DFT results

Within optPBE-vdW, a thin (110)-oriented layer of La3Zn2Al (about 13 Å thick, with In for the outermost Al) is found to have a DOS within ~0.2 eV of EF of 0.873 states/eV per atom. Within HISS, Mn6Co6WGe5 (P-62m) (far pair) (remark: doubtful: it includes the strain energy of another functional's geometry) is found to have an energy of the pair relative to the two isolated defects of -0.679 eV. Neutral C on the N site (site 1 of 3) in ZrNb3CN3 (P3m1) (32-atom cell, from the pure elements) was studied in HSE (remark: doubtful: it includes the strain energy of another functional's geometry), where its E_f equals 1.2 eV. Within GGA-PBEsol, the CeNi2Si2(100) surface (I4/mmm) (6.0 Å film) is found to have a DOS within ~0.2 eV of EF of 1.666 states/eV per atom, a near-EF spin polarization of 53.46 % and a maximum spin magnetic moment on a single atom of 0.713 μ_B. Within LC-ωPBE, CaZnSbH (P3m1) is found to have a computed largest energy gap near the Fermi level of 5.496 eV and a computed occupied-unoccupied gap of 5.496 eV. Within r2SCAN+D3(BJ), ZrSnS2Se2 (C2/m) (remark: doubtful: the gap is so narrow that the bands may be crossed or inverted) is found to have a computed Eg of 0.1 eV. Within r²SCAN, neutral C in an interstitial position in TiV3O6 (R3m) (30-atom cell, from the pure elements) is found to have an E_f of 3.8 eV. Within GGA-PBEsol, Fr5HF4 (I4/m) is found to have a θD from elastic constants of 127.8 K.